tetragonal CoRu₅Ta₂ [#123]; PET-OMat-S (machine-learned potential) (remark: without LO-TO splitting); highest-frequency Γ mode without LO–TO splitting 202 1/cm
rhombohedral AuF₆Rb [#166]; optB88-vdW (remark: without LO-TO splitting); highest-frequency Γ mode without LO–TO splitting 584 1/cm
hexagonal Co₁₃Ti₃ [#187]; MACE-MPA-0 (machine-learned potential) (remark: without LO-TO splitting); highest-frequency Γ mode without LO–TO splitting 280 1/cm
tetragonal FePd₈ [#139]; SevenNet-l3i5 (machine-learned potential) (remark: without LO-TO splitting); highest-frequency Γ mode without LO–TO splitting 193 1/cm